First-principles data

ωB97M-V//r2SCAN+rVV10 gives SiMeCl3 adsorbed on hydroxylated α-Al2O3(0001), with 15.3 bridging OH per nm² (coverage 0.73 per nm², intact) (remark: not checked against measurements) an adsorption energy (negative if bound) of -0.57 eV.

HSE06-D3//r2SCAN+rVV10 predicts that H2S on the diamond (100) (2×1) reconstructed surface with each dimer atom capped by one H (coverage 0.99 per nm², intact) (remark: not checked against measurements) has an adsorption energy (negative if bound) of -0.18 eV.

RPBE-D3//r2SCAN+rVV10 gives acetylacetone (enol) adsorbed on Si(111), with one CH3 on each top Si atom (coverage 0.87 per nm², intact) (remark: not checked against measurements) an adsorption energy (negative if bound) of -0.38 eV.

ωB97M-V//r2SCAN+rVV10 gives atomic H adsorbed on α-quartz SiO2(10-10) with 7.6 vicinal silanols per nm² (coverage 0.76 per nm²) (remark: the same calculation in r2SCAN+rVV10 missed its lab check) an adsorption energy (negative if bound) of 0.04 eV and an adsorption energy (against half a free H2 molecule) of 2.39 eV.

RPBE-D3//r2SCAN+rVV10 gives H2S adsorbed on β-Si3N4(0001) with 6.0 Cl and 6.0 NH per nm² (coverage 0.67 per nm², intact) (remark: not checked against measurements) an adsorption energy (negative if bound) of -0.17 eV.

optB88-vdW//rev-vdW-DF2 predicts that MoO2Cl2(ads) on H-precovered Mo(110) with an H areal density of 10.7 × 10^14 cm⁻² (1.12 nm² cell) (remark: the same calculation in rev-vdW-DF2 missed its lab check on clean surfaces; the layer rearranges into a higher form than its reference, and a lower one may exist; it may split as it lands) has an adsorption energy (negative if bound) of -3.90 eV and a change in adsorption energy from the clean surface (positive if weaker) of 1.04 eV.

rev-vdW-DF2//r2SCAN+rVV10 gives SiF4 adsorption on chlorinated monoclinic HfO2(-111) bearing 2.3 μ1-Cl and 6.9 μ2-Cl per nm² (coverage 0.76 per nm², intact) (remark: not checked against measurements) an adsorption energy (negative if bound) of -0.21 eV.

RPBE//rev-vdW-DF2 gives CH3C(CH2)CH3 on tetragonal WSi2(112) with Si termination (remark: the same calculation in rev-vdW-DF2 missed its lab check) an adsorption energy (negative if bound) of -0.29 eV and a formation energy (against CH4(g) and H2(g)) of 3.38 eV.

rev-vdW-DF2 predicts that Cl adatom on clean Rh(111) (coverage 1.01 per nm²) (remark: the same calculation in r2SCAN+rVV10 missed its lab check) has an adsorption energy (negative if bound) of -3.62 eV and an adsorption energy (against half a free Cl2 molecule) of -2.21 eV.

HSE06-D3//r2SCAN+rVV10 predicts that adsorbed SiH2I2 on clean anatase-TiO2(101) (coverage 0.86 per nm², intact) (remark: not checked against measurements; at best metastable, as a reacted form is lower in r2SCAN+rVV10) has an adsorption energy (negative if bound) of -1.19 eV.

rev-vdW-DF2 predicts that Ta((CH3)3CN)(N(CH3)2)3 adsorbed on Al-terminated Al3Ta(110) (remark: this method missed its lab check) has an adsorption energy (negative if bound) of -2.58 eV and a formation energy (against Ta(s), CH4(g), NH3(g) and H2(g)) of 5.18 eV.

RPBE-D3//r2SCAN+rVV10 predicts that CH4 on the clean bixbyite In2O3(111) surface (coverage 0.56 per nm², intact) has an adsorption energy (negative if bound) of -0.25 eV.

r2SCAN+rVV10 predicts that O adsorbed on Ge(111):Cl, one Cl per top Ge atom (coverage 0.80 per nm²) (remark: not checked against measurements; a bond of the surface opens) has an adsorption energy (negative if bound) of -4.36 eV and an adsorption energy (against half a free O2 molecule) of -1.53 eV.

vdW-DF2 predicts that tBuNH2 adsorbed on bare NiAl(110) (coverage 1.08 per nm², intact) (remark: the same calculation in r2SCAN+rVV10 missed its lab check) has an adsorption energy (negative if bound) of -0.82 eV.

rev-vdW-DF2 gives Ru(acac)3 adsorbed on Ru(0001) precovered with 7.5 H per nm² (1.59 nm² cell, acac: acetylacetonate) (remark: this method missed its lab check on clean surfaces) an adsorption energy (negative if bound) of -2.79 eV and a change in adsorption energy from the clean surface (positive if weaker) of 0.37 eV.

RPBE//rev-vdW-DF2 predicts that HF on Al-terminated γ-TiAl(110) (remark: the same calculation in rev-vdW-DF2 missed its lab check; some starts fell apart, so it may be short-lived) has an adsorption energy (negative if bound) of -0.14 eV.